With r²SCAN ΔSCF on r²SCAN+rVV10 geometries, we obtain for a surface Ir atom (bonded to 9 Ir, and to Ta of the adsorbate; 0.1 Å above the adsorbate-free surface's top heavy atom; one of 2 alike) beside the adsorbed product of the step Ta(NMe2)5 → Ta(NMe2)4* + NMe2* on pristine Ir(111) (coverage 0.98 × 10¹⁴ cm⁻²) (remark: its lab check passed, but had no case like this; the product may have lower forms) an Ir 4f7/2 BE (vs. EF, one-point calibration to experiment) of 60.28 eV, a ΔEB(Ir 4f7/2) relative to the substrate line of -0.53 eV, an Ir 4f7/2 core-level shift excluding final-state screening, relative to the same line of the substrate of -0.64 eV and an Ir 4f7/2 final-state shift vs. the substrate line of 0.11 eV.